Simulation summary

Crystal & Case & Method & Remark & Barrier for the wall to step through the defect (easier direction) [eV] & Barrier for the wall to step through the defect (harder direction) [eV] & Highest overall climb for the wall to pass the defect (easier direction) [eV] & Highest overall climb for the wall to pass the defect (harder direction) [eV] \\
\hline
substitutional O on the N site at the 180° domain wall lying in the (11$\bar{2}$0) plane of wurtzite GaN & armchair-type IDB, defect with net charge +1e, defect coverage of one per 114 Å², planar wall displacement & r2SCAN+rVV10 & not checked against measurements; uncorrected for its images' field, which can attract the wall & 2.112 & 2.112 & 2.431 & 2.431 \\
polar orthorhombic Pca2₁ ZrO$_{2}$ with Al on an Zr site paired with a vacant O site at the 180° domain wall on (010) & Pbca-like DW, reversed tetragonal mode, in-register polar layers, q = +1, pair at nonpolar parent positions (0, 0, 0) and (-0.25, -0.25, -0.25), O site (CN = 3), A$_{DW}$ = 54 Å² per pair, DW motion via the through-cation-plane O path & PBEsol on r2SCAN+rVV10 geometries & not checked against measurements; the defect partly reverses its neighbours; the defect changes its form as the wall passes; a layer can be half reversed, so the wall's places are only nominal; a lower form, in which an atom hops or much of the host moves, isn't counted; uncorrected for its images' field, which can attract the wall & 0.424 & 0.584 & 0.973 & 1.278 \\